{"compound": "cadmium hafnium oxide CdHfO3", "space_group": "Pnma, no. 62", "method": "DFT (PBE)", "atomic volume [Å³/atom]": 12.6}
{"compound": "NiAl5", "space_group": "C2/m", "method": "DFT (PBE)", "atomic volume [Å³/atom]": 15.0}